First-principles data

Q: What does MEAM (force field) give for intermetallic Mn3Fe2 in P4/mmm, tetragonal?
A: The incompressibility is 150 GPa.

Q: What does PET-OMat-S (machine-learned potential) give for intermetallic Sr2Au3Sn in R-3m, rhombohedral?
A: The incompressibility is 51 GPa.

Q: What does PET-MAD-S 1.6+D3(BJ) (machine-learned potential) give for Zn4S2SeTe in Pm, monoclinic?
A: The incompressibility is 66 GPa.

Task: estimate the PET-MAD-S 1.6 (machine-learned potential) result for K5NaO2Po in P4/mmm, tetragonal.
Answer: incompressibility 20 GPa

Task: estimate the MACE-MPA-0 (machine-learned potential) result for MgPbCdCuTe4 in P2/m, monoclinic.
Answer: incompressibility 34 GPa

Task: estimate the AM05 result for RhPdAs (rhodium palladium arsenide) in F-43m, cubic.
Answer: incompressibility 190 GPa

Q: What does SevenNet-0 (machine-learned potential) give for K2AlInTe4 in I-42m?
A: The incompressibility is 14 GPa.

Q: What does SevenNet-l3i5 (machine-learned potential) give for SrPtZn in P63/mmc?
A: The incompressibility is 60 GPa.

Q: What does PET-OMat-S+D3(BJ) (machine-learned potential) give for CdHg2Zn3S6 in Pmm2?
A: The incompressibility is 66 GPa.

Task: estimate the DFT-PBEsol result for La2CuO2 (lanthanum copper oxide) in I4/mmm, tetragonal.
Answer: incompressibility 59 GPa

Q: What does DFT-PBEsol give for Ge3Se2Te in C2/c, monoclinic?
A: The incompressibility is 61 GPa.

Task: estimate the DFT-PBEsol result for AuRhS2 (gold rhodium sulfide) in R-3m, rhombohedral.
Answer: incompressibility 121 GPa

Task: estimate the PET-OMat-S (machine-learned potential) result for intermetallic Ti4TaCo3 in P4/mmm, tetragonal.
Answer: incompressibility 155 GPa

Q: What does PET-MAD-S 1.6 (machine-learned potential) give for intermetallic La2ZnCd in Pmm2, orthorhombic?
A: The incompressibility is 35 GPa.

Task: estimate the hybrid DFT (HSE06) result for HgZn4S5 in I-4m2.
Answer: incompressibility 72 GPa

Task: estimate the DFT-PBEsol result for intermetallic VIr2Rh in P4/mmm, tetragonal.
Answer: incompressibility 333 GPa

Q: What does vdW-DF2 give for Cs2PbH4 in I4/mmm?
A: The incompressibility is 17 GPa.

Q: What does DFT-PBEsol give for intermetallic Ag8In in I4/mmm, tetragonal?
A: The incompressibility is 112 GPa.

Task: estimate the hybrid DFT (HSE06) result for intermetallic HfPtCu2 in P4/mmm, tetragonal.
Answer: incompressibility 151 GPa

Q: What does PET-MAD-S 1.6+D3(BJ) (machine-learned potential) give for AgCuHgGeSe4 in I-4?
A: The incompressibility is 56 GPa.

Q: What does DFT-PBEsol give for Ag2CaSnCl6 (silver calcium tin chloride) in R3, rhombohedral?
A: The incompressibility is 39 GPa.

Task: estimate the DFT-PBEsol result for K5PS in P4/mmm, tetragonal.
Answer: incompressibility 18 GPa

Q: What does DFT-PBEsol give for Na3In3Se4S2 in C2/m, monoclinic?
A: The incompressibility is 44 GPa.

Q: What does PET-MAD-S 1.6 (machine-learned potential) give for intermetallic MgCuZn in Pm, monoclinic (remark: doubtful)?
A: The incompressibility is 79 GPa.
In the lab, MgCuZn (phase not stated) shows a bulk modulus of 58 GPa.